{"compound": "Nb5In2", "space_group": "C2/m, No. 12", "method": "MACE-MPA-0 (machine-learned potential)", "remark": "without LO-TO splitting", "top zone-centre optical mode [cm-1]": 184}
{"compound": "BaMo3Te3", "space_group": "P63/m", "method": "DFT-PBEsol", "remark": "without LO-TO splitting", "top zone-centre optical mode [cm-1]": 259}